compound; symmetry; system; theory; remark; result; experiment
SrPbSn2O6; I-42m; uniaxially strained by -1.5% along [110]; SCAN; -; hole effective mass (harmonic mean over directions) 1.396 m_e; -
Li2GeMoO6; R-3; at 4 GPa; DFT-PBEsol; -; hole effective mass (harmonic mean over directions) 1.847 m_e; -
In2Al5PAs6; Cm; applied [100]–[010] shear of +5.4%; DFT-PBE; -; "hole effective mass (harmonic mean over directions) 0.186 m_e; strain energy Es 6.457 meV per atom; tangential stress 1.552 GPa"; -
GeSi2; I-4m2; uniaxially strained by -1% along [001]; DFT-PBEsol; -; "hole effective mass (harmonic mean over directions) 0.198 m_e; strain energy Es 0.724 meV per atom; longitudinal stress in uniaxial tension (+) or compression (−) -1.084 GPa"; -
boron subphosphide; R-3m; -; GLLB-SC; -; hole effective mass (harmonic mean over directions) 0.603 m_e; -
chalcopyrite ZnGeAs2; I-42d; -; DFT (r2SCAN); -; hole effective mass (harmonic mean over directions) 0.098 m_e; hole mass = 0.4 m_e (chalcopyrite)
WMoS2Se2; Pm; +1.5% equibiaxial strain in (001); DFT (r2SCAN); -; hole effective mass (harmonic mean over directions) 0.711 m_e; -
Sr2HfPbO6; I4/m; -; AM05; doubtful; hole effective mass (harmonic mean over directions) 2.887 m_e; -
Al4PSb3; Pmm2; +1% equibiaxial strain in (001); DFT (r2SCAN); doubtful; hole effective mass (harmonic mean over directions) 0.349 m_e; -
SnGe2Si3N8; Pm; +3.6% biaxial strain in the (001) plane, other dimensions held; GLLB-SC; doubtful; hole effective mass (harmonic mean over directions) 1.674 m_e; -
YSc4GaN6; Cm; -; rSCAN; -; hole effective mass (harmonic mean over directions) 0.403 m_e; -
potassium hexabromoselenate(IV); Fm-3m; uniaxially strained by -0.5% along [110]; DFT (LDA); doubtful; hole effective mass (harmonic mean over directions) 0.873 m_e; -
Al5P2As3; R3m; -; mBJ; -; hole effective mass (harmonic mean over directions) 0.369 m_e; -
KLaO2; R-3m; -; DFT-PBEsol; doubtful; hole effective mass (harmonic mean over directions) 1.341 m_e; -
AgCuHgI4; P222; -; optB88-vdW+U; -; hole effective mass (harmonic mean over directions) 0.456 m_e; -
InAl3P2As2; R3m; at 2 GPa; PBE+D3; -; hole effective mass (harmonic mean over directions) 0.280 m_e; -